Formula	System	Method	Remark	Gibbs free energy of the reactant complex relative to the separated reactants at 25 °C [kJ mol⁻¹]	Relative Gibbs energy of intermediate 1 (adduct, 25 °C, separated reactants = 0) [kJ mol⁻¹]	Free energy of the second transition state (Si–Ge bond breaking) relative to the isolated reactants at 25 °C [kJ mol⁻¹]	ΔG(IM2) relative to isolated reactants (bond cleaved, new group on central atom, T = 25 °C) [kJ mol⁻¹]	ΔG of the product complex vs. separated reactants (25 °C) [kJ mol⁻¹]
aqueous Si-Ge scission with HF as the etching species (SiH(GeH3)(SiH3)-GeH3 cluster for SiGe)	3 extra explicit H2O, [etchant] = 1 M, associative pathway	PBE0-D3(BJ)/SMD//B3LYP-D4	this method missed its lab check	26.6	82.5	113.1	104.2	3.0